First-principles data

We ran r²SCAN on Rb2SbScTe4 (P2/m, no. 10) and found that its electron effective mass m* is 0.23 m_e.
When AlAsInSb (P3m1, no. 156) is calculated with r²SCAN, the calculated electronic gap between occupied and empty levels is 0.049 eV.
We ran r²SCAN+D3(BJ) on the KCO2H (100) surface (Cmcm, no. 63) (11.7 Å film) and found that its ionization energy is 7.14 eV.
We ran r²SCAN on the La2PdRh2 (101) surface (P4/mbm, no. 127) (6.9 Å film) and found that its vacuum work function is 2.71 eV.
When In2Sn7 (P-31m, no. 162) is calculated with MACE-MPA-0 (machine-learned potential), the atomic volume is 27.5 Å³/atom.
When K6Pt3GeC17N18 (Cm) is calculated with HSE06, the length of lattice vector a is 15.48 Å, the b-axis length is 12.88 Å and the c is 10.30 Å.
We ran PBEsol on CMg6SiTe2 (Fm-3m, no. 225) and found that its incompressibility is 57 GPa.
We ran PET-OMat-S (machine-learned potential) on CaLa4MgS4Se2 (Pm, no. 6) and found that its polycrystalline transverse sound velocity is 2.573 km s⁻¹ and its Debye characteristic temperature from elastic data is 292.1 K.
We ran r²SCAN on the (11-20) surface of Hf2ZrNbN4 (R-3m) (6.3 Å film) and found that its density of states within about 0.2 eV of the Fermi energy is 0.494 states/eV per atom.
We ran r²SCAN on the MnN3Zn2 (100) surface (Cmc21, no. 36) (4.7 Å film) (remark: not the ground state) and found that its EA is 4.07 eV.
We ran PBEsol+DMFT on GeSi5Ta2Ti (C2, no. 5) and found that its max. long-lived d moment (PM state) is 0.072 Bohr magnetons, its maximum equal-time d-shell moment is 1.628 Bohr magnetons and its QP mass enhancement is 1.036.
We ran r²SCAN on a (001) film of Pt5Ni4 (about 8 Å thick ({210} on the underlying cubic axes), with Ir for the outermost Ni) and found that its density of states within about 0.2 eV of the Fermi energy is 1.034 states/eV per atom, its spin polarisation near the Fermi level is -27.53 % and its largest local spin magnetic moment μ_spin is 0.909 Bohr magnetons.